InGaAl3Sb5 in Imm2 was studied in PBEsol, where its volume per atom equals 30.2 Å³ per atom. Within r2SCAN, IrKTe$_{2}$ in P6$_{3}$/mmc is found to have a ρ$_{calc}$ of 7.130 g/cm³, a nearest-neighbor distance averaged over all atoms of 2.902 Å, a length of lattice vector a of 4.107 Å, a unit-cell parameter c of 15.52 Å and an average K-site bond length (6 nearest neighbors) of 3.509 Å. Within LDA, HfZnCu$_{2}$S$_{4}$ in I$\bar{4}$2m is found to have a calculated energy band gap of 1.15 eV. ordered Mg$_{0.5}$Zn$_{0.5}$O in R$\bar{3}$m (+1.8% shear, axes [0001] and [11$\bar{2}$0]) was studied in PBEsol, where its energy difference ΔE with respect to the unstrained lattice equals 0.666 meV atom⁻¹ and its shear stress component equals 1.247 GPa.